DFT results

## Rb2O2 in Pnma
HSE06 results
computed VBM–CBM gap: 3.98 eV

## CsScSe2 in R-3m
HSE06 results
computed VBM–CBM gap: 2.16 eV

## AlSbTe in C2/m
r²SCANh results
computed VBM–CBM gap: 1.85 eV

## NaSnVO4 in Imma
HSE06 results
computed VBM–CBM gap: 2.80 eV

## KTl2ScF6 in R-3
HSE06 results
computed VBM–CBM gap: 5.86 eV

## MnLaCaO4 in I4mm
r²SCAN+U results
computed VBM–CBM gap: 0.00 eV

## Na4FeOF4 in P21/m
r²SCAN+U results
computed VBM–CBM gap: 2.31 eV

## Y3TlSe5 in P2_1/m
HSE06 results
computed VBM–CBM gap: 2.11 eV